DFT results

| crystal | symmetry | theory | result |
|---|---|---|---|
| AuCoS2 | P63/mmc | HSE06 + SOC | n_i(600 K) 1.3e+15 cm^-3; n_i(900 K) 1.2e+17 cm^-3 |
| CuHgInTe3 | Cm | HSE06 + SOC | n_i(300 K) 1.8e+15 cm^-3; n_i(600 K) 1.7e+17 cm^-3; n_i(900 K) 1.1e+18 cm^-3 |